First-principles data

DFT (PBEsol) gives Ca2WO4 (I4/mmm) a volume per atom of 12.9 Å^3/atom.